Task: estimate the harmonic free energies on r²SCAN+rVV10//rev-vdW-DF2 result for an adlayer of NH3 on Al-terminated D023-ZrAl3(110) (1.47 nm² cell) (remark: not checked against measurements; rough, and ignores reactions).
Answer: equilibrium coverage (200 °C, under 10 Pa of NH3) 0.0 per nm², equilibrium coverage (300 °C, under 10 Pa of NH3) 0.0 per nm² and equilibrium coverage (400 °C, under 10 Pa of NH3) 0.0 per nm²

Q: What does HSE06 give for a rhenium-for-antimony substitution in monoclinic BiSbTe3 [P2/m] (ordered phase of the alloy)?
A: The distance from the Re atom to its nearest neighbour, Te (charge +1) is 2.75 Å, the displacement of the Re atom from the lattice site (charge +1) is 0.22 Å, the distance from the Re atom to its nearest neighbour, Te (charge 0) is 2.72 Å and the displacement of the Re atom from the lattice site (charge 0) is 0.20 Å.

Task: estimate the r²SCAN+rVV10 result for a C atom (bonded to 3 H and N; one of 6 alike) of intact adsorbed SiH(NMe2)3 on fluorinated monoclinic HfO2(-111) with a surface F density of 18.3 × 10¹⁴ cm⁻² (adsorbed at an areal density of 0.76/nm²) (remark: the surface is metastable, as it has a lower form; a bond of the surface opens).
Answer: shortest bond length C-H 1.09 Å, longest bond length C-H 1.10 Å, bond length C-N 1.49 Å and height above the adsorbate-free surface's top heavy atom 2.1 Å

Task: estimate the harmonic transition-state theory on RPBE//rev-vdW-DF2 result for the splitting of surface-bound SiI2N(CH3)2 into surface-bound N(CH3)2 and SiI2 on the Si-terminated (210) face of HfSi (b shortest, a longest) (remark: only an estimate, as no saddle converged).
Answer: log10 of the forward rate constant in s⁻¹ (200 °C) 7.7, log10 of the forward rate constant in s⁻¹ (300 °C) 8.5, log10 of the forward rate constant in s⁻¹ (400 °C) 9.1 and log10 of the backward rate constant in s⁻¹ (300 °C, per site at unit coverages) 8.7